Simulation summary

[DFT-r2SCAN] NaCl-type SnSb, neutral Hᵢ, supercell of 32 atoms: largest displacement magnitude among host-lattice atoms = 0.297 Å
[DFT-r2SCAN] Hf8C5 (space group R-3m), neutral C vacancy (site 3 of 3), 26-atom cell: D(E) averaged from about 0.4 eV below to about 0.4 eV above E_F = 0.439 states/eV per atom
[DFT-PBE] rutile WO2 (space group P42/mnm), (100) surface, 5.0 Å film: computed band gap E_g = 0.00 eV
[DFT-PBEsol] gallium indium antimonide (Ga₂InSb₃) (space group P3m1), (112̄0) surface, 4.4 Å thin film: E_vac − E_CBM = 3.86 eV
[DFT-PBEsol] Ni₇Ag intermetallic (space group Fm3̄m): D(E) averaged from about 0.4 eV below to about 0.4 eV above E_F = 1.551 states/eV per atom, spin polarisation of the electronic states near the Fermi level = -58.42 %, maximum spin magnetic moment on a single atom = 0.590 Bohr magnetons
[DFT-PBEsol] Ta (space group Im-3m): D(E) averaged from about 0.4 eV below to about 0.4 eV above E_F = 1.273 states/eV per atom, Drude ħω_p (rms average over x, y and z) = 9.104 eV, ⟨ρλ⟩ (orientational average) = 4.129 10⁻¹⁶ Ω m² [experiment: plasma energy 6.2 eV]
[vdW-DF] pyrite-type ZnSe2 (space group Pa-3), neutral Zn vacancy, 24-atom cell, Zn-rich: E_f = 2.11 eV
[DFT-PBE] WCrS₂Se₂ (space group P3m1), N(S) (next to 3 Cr), sublattice concentration 1/8 (remark: doubtful: it includes the strain energy of another functional's geometry): ΔE_sub = 1.67 eV